First-principles data

According to r2SCAN+U, Li3Mg2Ni2RuO8 (Fmm2) has a theoretical band gap of 1.23 eV. At the r2SCAN level, Al2 B3 H1 O8 (#42) shows a net moment of 0.00 μB per atom. According to r2SCAN+U, Ca1 O6 P2 Ti1 (#1) has an energy of formation of -2.66 eV per atom. According to r2SCAN, Cu2 O4 Zr1 (#88) has a bulk modulus of 214 GPa. At the r2SCAN+rVV10 level, Al1 As1 S3 (#12) shows a net moment of 0.00 μB per atom. At the r2SCAN level, C1 Mn2 Si2 Y1 (#123) shows a volume of 13.8 Å³ per atom. At the the learned potential PET-OMATPES, at its own relaxed structure and not DFT's level, Au2 Ba1 Cu2 Ni2 Sn2 Zn1 (#71) shows a volume in a learned potential, at its own relaxed structure of 19.02 Å³ per atom, a formation energy in a learned potential, at its own relaxed structures of -0.347 eV per atom and an energy above rivals in a learned potential, at its own relaxed structures of 51 meV per atom. At the r2SCAN+rVV10 level, S5 Te2 (#152) shows a density of 3.64 g/cm³, an energy above competing phases of 40 meV/atom and a cohesive energy of 2.87 eV/atom. At the r2SCAN level, Fe3 Mn1 N4 (#215) shows a density of 5.32 g/cm³, a cohesive energy of 4.76 eV/atom and a states at Fermi level of 0.321 per eV per atom. At the r2SCAN level, Al2 Ba2 Se5 (#15) shows a density of 4.34 g/cm³, an energy above competing phases of 24 meV/atom and a cohesive energy of 4.35 eV/atom. At the r2SCAN level, Hf1 Mo3 O6 (#10) shows an energy of formation of -2.30 eV per atom. At the r2SCAN level, Cr1 In1 O3 (#161) shows a lead of the best altermagnetic order over the best other of -5.6 meV per magnetic atom. According to r2SCAN, Ag2 Ca1 S2 (#141) has a bulk modulus of 50 GPa. According to r2SCAN, the (100) face of B20 CoSi (spin-unpolarized) has a surface energy of 2.11 J/m². At the r2SCAN0 level, Na2 O7 Se2 (#2) shows a volume of 13.8 Å³ per atom. At the r2SCAN level, the (0001) face of Ga1 Mn1 Ni2 Sc2 (#164) shows a surface energy of 1.67 J/m². According to r2SCAN, SrYO2 (Pca21) has a density of 4.11 g/cm³, an energy above competing phases of 83 meV/atom, a cohesive energy of 5.99 eV/atom and a states at Fermi level of 0.14 per eV per atom. At the r2SCAN level, Cu2 Hf1 O5 (#1) shows a density of 6.80 g/cm³, an energy above competing phases of 74 meV/atom, a cohesive energy of 5.29 eV/atom and a states at Fermi level of 0.06 per eV per atom. At the r2SCAN level, ReN (F-43m) shows an energy of formation of 0.46 eV per atom. According to r2SCAN, Fe1 Sn4 (#123) has an energy of formation of 0.14 eV per atom. At the r2SCAN level, Hg1 Pb1 Sr1 (#186) shows a net moment of 0.00 μB per atom. When B2 O3 (amorphous) is measured, the optical gap is 7.2 eV. At the r2SCAN+rVV10 level, B2 O3 (#1) shows a theoretical band gap of 7.10 eV. At the harmonic phonons (r2SCAN+U, with PBEsol+U's Born charges) level, Ba1 O6 U2 (#123) shows a lowest optical phonon at Γ (negative if imaginary) by r2SCAN+U of 78 cm⁻¹, a highest phonon at Γ without the LO shift by r2SCAN+U of 730 cm⁻¹, a lowest phonon among the waves that double the cell (negative if imaginary) by r2SCAN+U of 26 cm⁻¹, a most imaginary phonon (negative, or 0 if there is none) by r2SCAN+U of 0 cm⁻¹, a top of the phonon spectrum by r2SCAN+U of 810 cm⁻¹ and a mean phonon frequency by r2SCAN+U of 261 cm⁻¹. At the r2SCAN level, LiGe (R-3m) shows a shear modulus of 15 GPa and a Young's modulus of 40 GPa. According to r2SCAN, RbTlO2 (Fdd2) has a net moment of 0.00 μB per atom. According to r2SCAN+rVV10, B1 Ni1 Te3 (#148) has a density of 6.93 g/cm³, an energy above competing phases of 68 meV/atom, a cohesive energy of 3.82 eV/atom and a states at Fermi level of 0.28 per eV per atom. According to r2SCAN, harmonic, VPO5 (P21/m) has a lowest optical phonon at Γ (negative if imaginary) by r2SCAN of 39 cm⁻¹, a highest phonon at Γ without the LO shift by r2SCAN of 1196 cm⁻¹, a lowest phonon among the waves that double the cell (negative if imaginary) by r2SCAN of -24 cm⁻¹, a most imaginary phonon (negative, or 0 if there is none) by r2SCAN of -24 cm⁻¹ and a top of the phonon spectrum by r2SCAN of 1222 cm⁻¹. At the r2SCAN+rVV10 level, As3 Sb1 Th3 (#198) shows a mean linear thermal expansion at 300 K in the full quasi-harmonic approximation by r2SCAN of 9.4 10⁻⁶/K and a share of the positive part of the expansion at 300 K that modes with a negative Grüneisen parameter cancel, by r2SCAN of 0.00 %. At the r2SCAN level, B1 O4 V1 (#141) shows a density of 4.40 g/cm³, an energy above competing phases of 164 meV/atom and a cohesive energy of 6.05 eV/atom. At the HSE06 level, Al1 As3 Ga2 S2 Zn2 (#160) shows an energy of formation of -0.67 eV per atom. At the r2SCAN+U level, F6 Fe1 Hf1 (#71) shows a largest atomic moment of 3.51 μB, a magnetisation of 0.00 T and a lead of parallel spins over the best other order of -1 meV per magnetic atom. According to r2SCAN+DMFT at 600 K, paramagnetic, Li4 Nb2 Ni3 O16 Pd3 (#1) (double counting: following, bands: r2scan, kelvin: 600) has a gap of the paramagnet by DMFT of 1.8 eV, a paramagnet's largest lasting local moment along one axis by DMFT of 1.86 μB and a largest instantaneous local moment along one axis by DMFT of 1.90 μB.